Calculated properties

At the GFN1-xTB (tight binding) level, NbW2MoS8 [No. 156] ((0001) in-plane biaxial strain of -1.5%) (remark: doubtful: it relaxed to a cell whose proportions differ from the given one's by over 8%) shows a density of states within about 0.4 eV of the Fermi level of 0.263 states/eV per atom, an energy relative to the unstrained cell of 4.794 meV/atom and a mean in-plane stress, positive in tension of -3.187 GPa.
According to PBE, Co2V4Si5 [No. 72] has an energy of formation of -0.5 eV per atom.
According to PBE, MgHfSi2O7 [No. 5] ((010) in-plane biaxial strain of -1.2%) has a mean electron mass of 0.68 electron masses.
According to GW (G0W0 from PBE), HfZrS4 [No. 10] ((100) in-plane biaxial strain of +2%) has a theoretical smallest direct gap of 1.796 eV.